First-principles data

r²SCAN gives the vacancy–phosphorus complex (VO–PSi) in α-quartz SiO₂ (space group #154) (overall spin moment 0 μB when the defect charge is +3, 1 μB when it is +2, metastable arrangement when it is +2) (remark: it has rearranged away from the named sites; the pair isn't bound at some charges; an unsure charge correction; such values missed their lab check) a structural relaxation energy of the q = +3 state from the atomic positions of the q = +2 state of 1.94 eV, a Huang–Rhys factor for lattice relaxation after the charge-state change +2 → +3, evaluated in charge state +3 of 50, an accepting-mode phonon energy ħΩ for charge state +3, along the +3/+2 configuration coordinate of 34 meV, a structural relaxation energy of the q = +2 state from the atomic positions of the q = +3 state of 2.26 eV, a Huang–Rhys factor for lattice relaxation after the charge-state change +3 → +2, evaluated in charge state +2 of 46 and an accepting-mode phonon energy ħΩ for charge state +2, along the +3/+2 configuration coordinate of 44 meV. r²SCAN+rVV10 gives the reaction Si-F + HBr → Si-Br + HF of one molecule with one Si-F bond in fluorine-doped silicate glass (SiOF) with 7 at% F (Si₃₆F₈O₆₈ supercell) (r(Si–F) = 1.58 Å, one bond selected for low ETS, attacked Si CN = 1 (F) + 3 (O), leaving F CN = 1 (Si)) (remark: the glass is a bond-switching model) a ΔZPE of the pre-reaction complex (vs. free molecule + bare glass) of 0.03 eV, a zero-point energy correction to the transition-state energy relative to the free gas and the empty glass of 0.01 eV and a zero-point energy correction to the energy of reaction (from the gas-phase molecule and the empty glass, with the by-product released as free gas) of 0.04 eV. HSE06-D3(BJ)//r²SCAN+rVV10 gives the reaction O-H* + MoCl5 → O-MoCl4* + HCl at a full inhibitor layer of butylphosphonic acid (bound by BuPO3H2 + OH* → PC4H10O3* + H2O; 3.4 per nm²), less one molecule per cell, on amorphous TiO₂ with 4.1×10¹⁴ OH/cm² (slab cell with a surface area of 1.46 nm²) (remark: not checked against measurements; from a constrained structure, not a true saddle; one patch of a glass that a learned potential made; the reference layer relaxed to a lower form) a transition-state energy referenced to the reactants at infinite separation of 0.47 eV, a barrier height measured from the adsorbed state of 1.78 eV and a transition-state energy difference between the inhibited and uninhibited surfaces (inhibited − uninhibited, each at its best site) of 1.59 eV. r²SCAN predicts that W on In's site in InGaZnO4 (space group P2/m) (with its cations ordered, on the In site with 6 O neighbours at a mean 2.19 Å, net spin 0 μB at charge +3 and 1 μB at charge +2) (remark: such energies were too low in their lab check) has a vertical photoionization energy for electron emission from charge state +2 of 1.48 eV and a vertical photoluminescence energy for hole capture at charge +2 of 0.31 eV.